{"formula": "zinc-blende AgCl", "measured": "AgCl (rock-salt, Fm-3m): band gap = 3.2 eV (300 K, indirect)", "xc": "r2SCAN+rVV10", "calculated band gap [eV]": 1.5}
{"formula": "Ca₃YBN₄", "sg": "C2/m", "xc": "TASK", "calculated band gap [eV]": 2.1}
{"formula": "Na3TaSe2S2", "sg": "Fmm2", "xc": "G0W0 with spin-orbit coupling", "calculated band gap [eV]": 3.3}
{"formula": "Cu₅HgS₄", "sg": "C2", "xc": "DFT (r2SCAN)", "calculated band gap [eV]": 0.0}
{"formula": "CsCoO₂", "sg": "I-42d", "xc": "r2SCAN+rVV10", "calculated band gap [eV]": 0.3}
{"formula": "YMgAl", "sg": "R-3m", "xc": "DFT (PBEsol)", "calculated band gap [eV]": 0.0}
{"formula": "Ra3BaO4", "sg": "P63/mmc", "xc": "hybrid DFT (HSE06)", "calculated band gap [eV]": 3.4}
{"formula": "BaCdO₂", "sg": "P6₃/mmc", "xc": "TASK", "calculated band gap [eV]": 3.2}